DFT results

Ga6AlN2As5 (space group Cm)
functional: PBE
average distance from the N site to its 4 nearest neighbors: 2.096 Å

InGa2Al3N6 (space group Pm)
functional: r²SCAN
average distance from the N site to its 4 nearest neighbors: 1.959 Å

In3Al2N4Sb (space group Cm)
functional: PBEsol
average distance from the N site to its 4 nearest neighbors: 2.111 Å

In2Ga2N3Sb (space group Pm)
functional: PBE
average distance from the N site to its 4 nearest neighbors: 2.087 Å

ordered In2.5Al0.5N2As (space group Cm)
functional: PBEsol
average distance from the N site to its 4 nearest neighbors: 2.187 Å

ordered Al2.5In0.5GaNAs3 (space group Pm)
functional: PBEsol
average distance from the N site to its 4 nearest neighbors: 2.047 Å

ordered In1.5Ga1.5NAs2 (space group Pm)
functional: PBEsol
average distance from the N site to its 4 nearest neighbors: 2.169 Å

InGaNSb (space group Pm)
functional: PBEsol
average distance from the N site to its 4 nearest neighbors: 2.167 Å

Ga4Al4N7Sb (space group Pm)
functional: PBEsol
average distance from the N site to its 4 nearest neighbors: 1.964 Å

In2Al4N3As3 (space group Cm)
functional: r²SCAN
average distance from the N site to its 4 nearest neighbors: 2.076 Å

In4AlNAs4 (space group Cm)
functional: r²SCAN
average distance from the N site to its 4 nearest neighbors: 2.192 Å